bare amorphous Al2O3, one impact of a neutral 50 eV Ar atom, perpendicular impact, aimed 0.79 Å laterally from an O atom lying 0.6 Å beneath the top and 0.88 Å from an Al atom 1.2 Å beneath the top, 0 K slab by r2SCAN molecular dynamics (remark: one trajectory, not a mean; a learned potential made the glass) → greatest depth of the Ar (below the host's highest atom, negative above it) 0.62 Å, closest approach of the projectile to any Al atom 1.45 Å, closest approach of the projectile to any O atom 1.52 Å, greatest recoil energy of any of the slab's Al atoms 17.38 eV, greatest recoil energy of any of the slab's O atoms 10.96 eV
α-cristobalite SiO2(101) with 4.9 single silanols per nm², after adding 2.5 HF per nm², one impact of a neutral 25 eV Ar atom, incident along the normal, on a line that passes 1.30 Å from O 1.1 Å below the top and 0.26 Å from Si 2.1 Å below the top, slab at 0 K by r2SCAN molecular dynamics (remark: one trajectory, not a mean) → greatest depth of the Ar (below the host's highest atom, negative above it) 0.78 Å, closest approach of the projectile to any F atom 2.83 Å, closest approach of the projectile to any H atom 2.25 Å, closest approach of the projectile to any O atom 1.81 Å, closest approach of the projectile to any Si atom 1.64 Å, greatest recoil energy of any of the slab's Si atoms 2.93 eV
reconstructed bare β-Si3N4(0001), one impact of a neutral 25 eV Ar atom, θin = 0°, aimed 0.1 Å from the topmost atom, here N, along a line 0.10 Å from N in the top level and 1.47 Å from Si 0.6 Å below the top level, surface at 0 K by r2SCAN molecular dynamics (remark: one trajectory, not a mean) → greatest depth of the Ar (below the host's highest atom, negative above it) -0.07 Å, closest approach of the projectile to any N atom 1.63 Å, closest approach of the projectile to any Si atom 2.15 Å, greatest recoil energy of any of the slab's Si atoms 1.03 eV, greatest recoil energy of any of the slab's N atoms 11.52 eV
bare (100) face of Ge with tilted dimers in p(2×2) periodicity, one impact of a neutral 50 eV Ar atom, normal incidence (polar angle 0°), aim point 0.1 Å from the centre of the widest inter-atomic gap at the top, impact parameters 1.88 Å to Ge 1.6 Å below the top and 0.26 Å to Ge 3.0 Å below the top, slab temperature 0 K by r2SCAN molecular dynamics (remark: one trajectory, not a mean) → greatest depth of the Ar (below the host's highest atom, negative above it) 1.83 Å, closest approach of the projectile to any Ge atom 1.34 Å, greatest recoil energy of any of the slab's Ge atoms 34.71 eV